Calculated properties

compound & symmetry & case & functional & result \\
\hline
Pt4Cu3Al & I4/mmm & - & GGA-PBEsol & bulk modulus K 223 GPa \\
ordered BaGeAs0.5P1.5 & C2 & +1.6% axial strain in the [001] direction & vdW-DF-C09 & strain energy 1.490 meV atom⁻¹; uniaxial tensile stress (negative in compression) 1.149 GPa \\
ordered Mg0.5Zn0.25Hg0.25S0.25Se0.75 & Pm & at 2 GPa & LMBJ & calculated minimum direct energy gap 2.007 eV \\
MgHgZnSe3 & Imm2 & in the unit cell of MgHgZnS3 & DD-r2SCANH & calculated minimum direct energy gap 2.261 eV \\
LuWO4 & Cmmm & - & r²SCAN & ΔHf -2.8 eV/atom \\
AuCl3 & P21/c & -1% biaxial strain in the (001) plane & HSE06+D3 & calculated Eg 2.6 eV \\
SnSi5Ge6 & P3m1 & - & PET-OMat-S (machine-learned potential) & average volume per atom 23 Å3/atom \\
Rh3Ni3Cu & Cm & - & GGA-PBEsol & mean density of states in a window of roughly ±0.2 eV centred on EF 1.583 states/eV per atom; DOS spin polarization near EF -20.07 %; maximum site-projected spin moment 0.626 μ_B \\
Ge5Si2 & R3m & - & HSE & calculated minimum direct energy gap 1.132 eV \\
MgFeIr & Imma & ↑↑ spin arrangement & GGA-PBEsol & calculated Eg 0.0 eV \\
ordered SrCd0.5Zn0.5OS & P3m1 & - & rVV10 & bulk modulus K 64 GPa \\
C18H10O2 & P21/c & - & r2SCAN+D3(BJ) & average distance from the O site to its 2 nearest neighbors 1.377 angstrom \\